Simulation summary

With DFT-HSE06, we obtain for Ba₂CuO₃ (Immm) (-1% axial strain in the [001] direction) a volume of 16.9 Å³/atom.